Calculated properties

- Mo2NiB2 (molybdenum nickel boride) (space group Immm): DFT-PBEsol shear modulus μ 196 GPa, Young's modulus 489 GPa
- InVO4 (indium vanadium oxide) (space group Cmcm): PBE0 formation energy -2.15 eV per atom
- TlGaTe2 (space group I4/mcm): G0W0 with spin-orbit coupling computed band gap Eg 1.06 eV; vs measured: band gap = 1.2 eV (indirect)
- intermetallic In5Bi3 (space group I4/mcm): DFT-PBEsol bulk modulus 46 GPa
- RbHgAs (rubidium mercury arsenide) (space group P6_3/mmc): r2SCAN+rVV10 bulk modulus 31 GPa
- orthorhombic BiSbSe3: r2SCAN+rVV10 formation energy -0.36 eV per atom
- Cu2Ga2Te3Se (space group C2): r2SCAN+rVV10 bulk modulus 61 GPa
- SnC2O4 (space group C2/c): r2SCAN+rVV10 formation energy -1.26 eV per atom
- Y2Te3 (space group Fddd): DFT-r2SCAN V/N 35.4 Å^3/atom
- gamma-InSe: DD-r2SCANH with spin-orbit coupling DD-r2SCANH minimum direct gap minus fundamental gap 0.00 eV
- stannite-type Cu2MgSnSe4: r2SCAN+rVV10 magnetic moment per atom 0.00 Bohr magnetons per atom
- Ca3Pd2Zn2As4 (calcium palladium zinc arsenide) (space group P-3m1), (0001) face: DFT-r2SCAN (remark: on (0001), S next to Zn, H to As) r2SCAN E_act for H2S_ads dissociation 0.43 eV, dissociative adsorption barrier of gas-phase H2S (r2SCAN) 0.05 eV, H2S dissociated-state energy with the fragments next to each other (r2SCAN meta-GGA) -0.01 eV, energy of the H2S dissociation transition state with the r2SCAN functional 0.047 eV